{"formula": "perovskite cell of 8 BaTiO3 units with co-substitution of 1 Ba by La and 1 Ti by Sc", "case": "single SQS cell, stress σ = 0, SG R3m, pseudocubic setting with a ≤ b ≤ c", "xc": "PBEsol on r2SCAN+rVV10 geometries", "remark": "not checked against measurements", "mean Born effective charge of Ba along a [e]": 2.80, "mean Born effective charge of Ba along b [e]": 2.80, "mean Born effective charge of Ba along c [e]": 2.80, "mean Born effective charge of La along a [e]": 4.30, "mean Born effective charge of La along b [e]": 4.30, "mean Born effective charge of La along c [e]": 4.30}
{"formula": "perovskite BaZrO3 with 1 Nb for Zr and 1 N for O in 8 formula units", "case": "lowest arrangement found, stress-free, space group P4, pseudocubic axes a ≤ b ≤ c", "xc": "PBEsol on r2SCAN+rVV10 geometries", "remark": "not checked against measurements", "mean Born effective charge of Ba along a [e]": 2.76, "mean Born effective charge of Ba along b [e]": 2.76, "mean Born effective charge of Ba along c [e]": 2.73, "mean Born effective charge of Zr along a [e]": 6.21, "mean Born effective charge of Zr along b [e]": 6.21, "mean Born effective charge of Zr along c [e]": 6.20}